First-principles data

formula	symmetry	system	method	remark	κL along a in a single 100 nm grain [W/m-K]	intragrain lattice thermal conductivity along b for a grain size of 100 nm [W/m-K]	κL along c in a single 100 nm grain [W/m-K]
3R-ZrCl2	-	for T = 300 K	r2SCAN+rVV10	-	20	20	0.88
ErBi2O4Br	P4/mmm	at 300 K	DFT-r2SCAN	-	6.6	6.6	0.84
K3ZrIr2O9	P63/mmc	at 300 K	DFT-r2SCAN	-	2.7	2.7	3.2
AcBrClF	R3m, no. 160	for T = 600 K	r2SCAN+rVV10	-	1.3	1.3	0.26
monoclinic CuNb2O6	P2_1/c, no. 14	for T = 600 K	DFT-r2SCAN	-	2.9	1.7	1.8
BiAlSe	P2_1/m, no. 11	for T = 600 K	r2SCAN+rVV10	-	0.29	2.4	0.73
BaY2MnS5	I4/mcm, no. 140	for T = 300 K	DFT-r2SCAN	-	1.0	1.0	0.96
YAlGeO5	Pbam, no. 55	for T = 600 K	DFT-r2SCAN	-	3.5	4.5	5.0
MgMnP4O12	C2/c, no. 15	for T = 600 K	r2SCAN+U	-	1.1	1.3	1.2
TbAsSe	Pnma	at 600 K	DFT-r2SCAN	metallic, and in good metals electrons carry most of the heat; the lattice part leaves out scattering by electrons, so may be too high	1.2	3.2	2.8
Bi2IrO6	Pc, no. 7	for T = 300 K	DFT-r2SCAN	-	0.93	2.1	2.5
thiogallate-type CdAl2S4	-	for T = 300 K	DFT-r2SCAN	-	3.1	3.1	3.0
ZrRuI6	P31m, no. 157	for T = 600 K	r2SCAN+rVV10	-	0.22	0.22	1.2
NdBi2O4I	P4/mmm, no. 123	for T = 300 K	DFT-r2SCAN	-	5.6	5.6	0.80
Ba3FeRhO6	R-3c, no. 167	for T = 300 K	r2SCAN+U	-	2.5	2.5	5.6
AgIn3P2Se2	P-4m2, no. 115	for T = 300 K	r2SCAN+rVV10	-	1.8	1.8	0.48
ZnScCrO4	Imma, no. 74	for T = 300 K	r2SCAN+U	-	9.9	11	9.8
ZrPO4	Cm, no. 8	for T = 300 K	DFT-r2SCAN	-	4.0	5.4	2.9
Ca2PdNbO6	P2_1/m, no. 11	for T = 600 K	DFT-r2SCAN	-	2.5	2.9	2.2
ordered W0.5Mo0.5S2	P-3m1, no. 164	for T = 600 K	r2SCAN+rVV10	-	32	32	0.32
LiAlTe2	I-42d, no. 122	for T = 300 K	r2SCAN+rVV10	-	3.1	3.1	3.9
BiAlCrO6	P42nm	at 600 K	DFT-r2SCAN	-	3.6	3.6	3.3
CsErZnSe3	Cmcm, no. 63	for T = 600 K	r2SCAN+rVV10	-	1.1	0.31	0.68
KCrSe2	R-3m, no. 166	for T = 300 K	DFT-r2SCAN	-	6.3	6.3	3.3